Computed values

With r²SCAN+rVV10, we obtain for boron nitride (BN) (P6_3/mmc) (layered hexagonal polymorph, sheared along [2-1-10] on (0001) planes, other stresses relaxed) (remark: this method missed its lab check) an ideal shear strength (first peak of the true stress) of 0.41 GPa and a ratio of the ideal strength to the shear modulus of 0.066.
Calculations on sodium chloride (NaCl) (Fm-3m) ((001)[110] shear loading, all other σij = 0) with RPBE (remark: the same calculation in r2SCAN missed its lab check) yield an ideal shear strength (first peak of the true stress) of 2.18 GPa.
Calculations on tungsten carbide (WC) (P-6m2) (WC-type, (11-20)[0001] shear, other stress components relaxed) with r2SCAN (remark: this method missed its lab check) yield an ideal shear strength (first peak of the true stress) of 42.4 GPa and a ratio of the ideal strength to the shear modulus of 0.133.
With optB88-vdW, we obtain for tungsten disulfide (WS2) (P6_3/mmc) (2H structure, (0001)[2-1-10] shear strain applied, other strain components free to relax) (remark: the same calculation in r2SCAN+rVV10 missed its lab check) an ideal shear strength (first peak of the true stress) of 0.56 GPa.